According to one-shot HSE06 on r2SCAN+rVV10 orbitals and geometries, an unsupported 8-cation-layer (011) slab cleaved from ferroelectric o-HfO2 (Pca21) (polar axis c, with 5 H2O taken up on each face per 37 Å² cell) (remark: not checked against measurements) has a bulk energy difference ΔE, parent phase minus monoclinic (P21/c) phase of 71.9 meV per cation.

At the one-shot HSE06 on r2SCAN+rVV10 orbitals and geometries level, a vacuum-separated ZrO2 (110) slab containing 6 cation planes and constructed from the tetragonal structure (space group P42/nmc) (indexed on a 3.6 × 3.6 × 5.2 Å cell, with 2 NH3 taken up on each face per 26 Å² cell) (remark: not checked against measurements) shows a bulk energy difference ΔE, parent phase minus monoclinic (P21/c) phase of 96.6 meV per cation.

According to LDA on r2SCAN+rVV10 geometries, an unsupported 6-cation-layer (001) slab cleaved from ferroelectric o-Hf0.5Zr0.5O2 (Pca21) (polar axis c, Hf and Zr in alternate planes, with 1 NH3 taken up on each face per 26 Å² cell, faces named by its polarization as cut) (remark: not checked against measurements) has a bulk energy difference ΔE, parent phase minus monoclinic (P21/c) phase of 43.9 meV per cation.